formula; symmetry; method; remark; mixing enthalpy with respect to I4/mmm Pd₃In and I4/mmm Pd₃Al [meV/atom]
orthorhombic InAl₂Pd₉; No. 71; PET-MAD-S 1.6 (machine-learned potential); doubtful: the cell and its end members may not have kept one structure; 3.873